DFT results

r2SCAN run on B₄CuO₁₀Y₂ (P2₁/c) finished: constant-volume specific heat capacity at 298 K = 0.561 J/(g K)